[r²SCAN] Cu_Mo at the coincidence interface of tetragonal MoSi2(110) with elemental Ti(0001), most stable site, solute coverage 1 per 0.71 nm², surface-cell ratio 4:9, rotation angle 0.1°, Ti strain 2.8% and 2.5% (remark: an idealized interface, with no sites tried inside the Ti): shortest Cu-Si distance from the solute = 2.33 angstrom, shortest Cu-Ti distance from the solute = 2.50 angstrom, shortest Cu-Mo distance from the solute = 2.90 angstrom, Q_Bader(Cu solute) = -0.45 e, Hirshfeld-projected local moment on the Cu impurity atom = 0.00 Bohr magnetons, Voronoi volume of the Cu solute = 13.8 Å³